| compound | symmetry | case | functional | remark | result |
|---|---|---|---|---|---|
| NbCa5O6 | C2/m | uniaxially strained by +2.4% along [100] | WC | - | DOS within ~0.4 eV of E_F 0.479 states/eV per atom |
| IrNi7Ta4 | C2/m | - | r2SCAN meta-GGA | - | DOS within ~0.4 eV of E_F 0.938 states/eV per atom; frequency of the highest optical mode at Γ in the computed cell 249.3 cm⁻¹; enthalpy of mixing ΔH_mix from the Cmmm end members TaIr2 and TaNi2 -17.80 meV per atom |
| HfTa2Pt2S10 | C2/m | +1.5% biaxial strain in the (100) plane, other dimensions held | DFT-LDA | - | DOS within ~0.4 eV of E_F 0.322 states/eV per atom |
| Ni3Ru3MoNb2W3 | P-1 | - | HSE06 hybrid DFT | doubtful: the average over energy may be far from the value at the Fermi level itself, and can even change the other way | DOS within ~0.4 eV of E_F 0.490 states/eV per atom |
| HfNbCrN3 | Imm2 | - | WC | - | DOS within ~0.4 eV of E_F 0.488 states/eV per atom; spin polarization ratio near the Fermi energy 21.41 %; highest spin magnetic moment among all atomic sites 2.446 Bohr magnetons |
| Mo9W2Nb | Immm | +0.75% equibiaxial strain in (010) | AM05 | - | DOS within ~0.4 eV of E_F 0.584 states/eV per atom |
| Hf3TaSe6Te2 | P2/m | - | rev-vdW-DF2 | - | DOS within ~0.4 eV of E_F 0.309 states/eV per atom |
| Pt2Ni2W | C2/m | - | BEEF-vdW | - | DOS within ~0.4 eV of E_F 0.934 states/eV per atom; frequency of the highest optical mode at Γ in the computed cell 212.9 cm⁻¹ |
| Fe2RuIrSr2Ge4 | C222 | - | BEEF-vdW | - | DOS within ~0.4 eV of E_F 0.740 states/eV per atom; spin polarization ratio near the Fermi energy -43.02 %; highest spin magnetic moment among all atomic sites 1.696 Bohr magnetons; enthalpy of mixing ΔH_mix from the I-4m2 end members SrRuFeGe2 and SrIrFeGe2 1.817 meV per atom |
| ZnRuHf2 | P4/mmm | - | optB88-vdW | - | DOS within ~0.4 eV of E_F 0.526 states/eV per atom |
| InPd3 | Immm | - | vdW-DF-cx | - | DOS within ~0.4 eV of E_F 0.524 states/eV per atom |
| AlB2-type zirconium boride | - | - | LDA+SOC | - | DOS within ~0.4 eV of E_F 0.109 states/eV per atom |